* tetragonal SbFeO3 (P4mm, No. 99): r2SCAN magnetic moment 0.00 μB/atom
* MnFeNi6 (P4/mmm), +1.6% biaxial strain in the (001) plane, other dimensions held: PBE magnetic moment 1.25 μB/atom
* spinel FeIn2S4, ferromagnetic: r2SCAN magnetic moment 0.57 μB/atom
* orthorhombic SrPbRu2O6 (strontium lead ruthenium oxide) (Pmn21, No. 31): HSE06 magnetic moment 0.40 μB/atom
* hexagonal intermetallic CoCu (P63/mmc, No. 194): LAK magnetic moment 0.91 μB/atom
* orthorhombic NaLaRu2O6 (sodium lanthanum ruthenium oxide) (Imm2, No. 44): PBEsol magnetic moment 0.24 μB/atom
* orthorhombic MnNi2V3O9 (manganese nickel vanadium oxide) (Cmc21, No. 36): PBE+U magnetic moment 0.80 μB/atom
* rhodochrosite (MnCO3), (10-10) plane strained biaxially by -1.5%: LDA+U magnetic moment 0.00 μB/atom
* hexagonal intermetallic Ru3Co (P-6m2, No. 187): PBEsol (remark: doubtful) magnetic moment 0.00 μB/atom
* monoclinic MgCu2ZnO4 (magnesium copper zinc oxide) (Pm, No. 6): vdW-DF magnetic moment 0.03 μB/atom
* α′-NaV2O5: PBE0 magnetic moment 0.12 μB/atom
* orthorhombic Hf2RuTiO8 (hafnium ruthenium titanium oxide) (C222, No. 21): r2SCAN magnetic moment 0.17 μB/atom